First-principles data

formula & system & theory & remark & Si-H bond distance [Å] & Si-N bond distance [Å] & Δz above the uppermost heavy atom of the adsorbate-free surface [Å] \\
\hline
p(2×2) asymmetric-dimer reconstruction of clean Si(100) & Si atom (bonded to 3 H and N) of intact adsorbed SiH3(NMe2), coverage 0.85 per nm² & r²SCAN+rVV10 & at best metastable, as a reacted form is lower & 1.48 & 1.88 & 1.3 \\